[r2SCAN+rVV10] freestanding ZrO₂ membrane with (111) faces and 5 cation layers, derived from the monoclinic P21/c polymorph, 2-by-1 cell, both faces clean (remark: not checked against measurements; the k-mesh can miss a band edge): average ionization potential of the two surfaces = 7.11 eV, electron affinity E_vac − EC (avg. of both sides) = 2.88 eV, calculated band gap (counting any surface states) = 4.23 eV
[r2SCAN+rVV10] a free-standing (-101) film of 8 cation layers cut from monoclinic (P21/c) HfO2, at -3% biaxial strain, bare (remark: not checked against measurements; the k-mesh can miss a band edge): average ionization potential of the two surfaces = 6.63 eV, electron affinity E_vac − EC (avg. of both sides) = 2.21 eV, calculated band gap (counting any surface states) = 4.42 eV
[one-shot HSE06 on r2SCAN+rVV10 orbitals and geometries] freestanding Hf₀.₅Zr₀.₅O₂ membrane with (110) faces and 6 cation layers, derived from the tetragonal P42/nmc polymorph, orientation referred to a 3.6 Å × 3.6 Å × 5.2 Å cell, cation planes alternately Hf and Zr, 2 surface O per 26 Å² on each face replaced with 2 F apiece (remark: this method missed its lab check; it may have no barrier to the lower form; only metastable; the k-mesh can miss a band edge): ionisation potential from the bulk valence band maximum averaged over the two faces = 9.03 eV